Computed values

According to RPBE, a nanosheet of molybdenum disulphide has a CBM effective mass of 0.45 mₑ. At the r²SCAN level, ordered Hf0.5Zr0.5O2 [R-3m, #166] shows a CBM effective mass of 0.97 mₑ. According to MS2, CdZnTe2 [P-4m2] (+0.8% uniaxial strain along [001]) has a CBM effective mass of 0.09 mₑ. At the GGA-PBEsol level, ZrGePbO6 [P2] (remark: doubtful) shows a CBM effective mass of 2.09 mₑ. According to GGA-PBEsol, ordered Ge0.4Si0.6 [Imm2, #44] (+0.5% strain applied along the [001] axis) has a CBM effective mass of 0.26 mₑ. According to mBJ, Cd2PI [R3m, #160] has a CBM effective mass of 0.20 mₑ. According to r2SCAN+rVV10, ordered Mg0.5Zn0.5SnO3 [R3, #146] has a CBM effective mass of 0.27 mₑ. At the revTPSS level, SnSrPCl [R3m, #160] shows a CBM effective mass of 0.44 mₑ. At the GGA-PBEsol level, CuNaCs2O2 [C2/m, #12] shows a CBM effective mass of 0.85 mₑ. At the GGA-PBE level, AlNbC2 [P63mc] shows a CBM effective mass of 0.51 mₑ. According to LDA, ordered WS0.75Se1.25 [P3m1, #156] ((0001) plane strained biaxially by +2%, remaining dimensions unchanged) has a CBM effective mass of 0.40 mₑ. At the optB88-vdW level, ordered RbCl0.6Br0.4 [Immm, #71] shows a CBM effective mass of 0.40 mₑ. According to r²SCAN, ordered Hf0.25Ti0.25Zr0.5O2 [I-42m, #121] has a CBM effective mass of 2.94 mₑ. According to GGA-PBE, Rb2HI [P4/mmm, #123] (at 1 GPa) has a CBM effective mass of 0.42 mₑ. According to LAK, wolframite-type gallium tantalate [P2/c, #13] has a CBM effective mass of 0.95 mₑ. According to GGA-PBE, SnSi2O6 [C2] has a CBM effective mass of 0.60 mₑ. According to GLLB-SC, a nanosheet of ordered W0.25Mo0.75S2 (uniaxial strain εxx = +1.5%, x ∥ shortest lattice vector) has a CBM effective mass of 0.38 mₑ. According to LDA, a nanosheet of ordered AlTe0.5Se0.5 has a CBM effective mass of 0.39 mₑ. According to GGA-PBEsol, ZrSi2N4 [R3m, #160] has a CBM effective mass of 0.82 mₑ. At the GGA-PBEsol level, Li2Sn2O5 [Ccc2] shows a CBM effective mass of 0.41 mₑ. According to r²SCAN, Ge2CO6 [C222, #21] has a CBM effective mass of 0.48 mₑ. According to WC, GaIn2ScO6 [R3, #146] has a CBM effective mass of 0.26 mₑ. According to r²SCAN, HfZrTi2S8 [P3m1] (remark: doubtful: the gap is so narrow that the bands may be inverted) has a CBM effective mass of 0.71 mₑ. At the GGA-PBEsol level, a nanosheet of BiSbSeTe2 (in-plane uniaxial ε = +4.5%, ⊥ shortest lattice translation, other dimensions kept constant) shows a CBM effective mass of 0.09 mₑ.